Task: estimate the r2SCAN result for LaRhPdSn [P-3m1].
Answer: ρλ figure of merit along the worst transport axis 25.2 ×10⁻¹⁶ Ω m²